Simulation summary

PET-OMAD-S (machine-learned potential) predicts that V6RhGa in Pm-3, no. 200 has a lowest Γ-point phonon frequency excluding acoustic modes (imaginary reported as negative) of 136.9 cm^-1.
MACE-MPA-0 (machine-learned potential) gives BaPb2Ag3O6 in C2/m a lowest Γ-point phonon frequency excluding acoustic modes (imaginary reported as negative) of -109.3 cm^-1.
PET-OMat-S (machine-learned potential) gives Hf2FeCu3Al2 in P3m1, no. 156 a lowest Γ-point phonon frequency excluding acoustic modes (imaginary reported as negative) of 91.71 cm^-1.
DFT (PBEsol) gives TlTaO4 in P2/c a lowest Γ-point phonon frequency excluding acoustic modes (imaginary reported as negative) of 81.06 cm^-1, an average high-frequency dielectric constant of 6.112 and a long-wavelength index of refraction (isotropic average) of 2.472.
PET-OMat-S (machine-learned potential) predicts that Ca2LaPt2PdSn3 in Amm2, no. 38 has a lowest Γ-point phonon frequency excluding acoustic modes (imaginary reported as negative) of 66.47 cm^-1.
PET-OMat-S (machine-learned potential) predicts that In5Ga2AsSb6 in R3m, no. 160 has a lowest Γ-point phonon frequency excluding acoustic modes (imaginary reported as negative) of 19.00 cm^-1.
DFT (PBEsol) gives HfIrGa5 in P4/mmm a lowest Γ-point phonon frequency excluding acoustic modes (imaginary reported as negative) of 77.98 cm^-1.
r2SCAN+rVV10 predicts that SnSiC2 in R3m, no. 160 has a lowest Γ-point phonon frequency excluding acoustic modes (imaginary reported as negative) of 120.7 cm^-1.